1. Mn<sub>2</sub>CrTi<sub>3</sub>(PO<sub>4</sub>)<sub>6</sub> (#146): r²SCAN+U site moments (Cr) -2.40 μB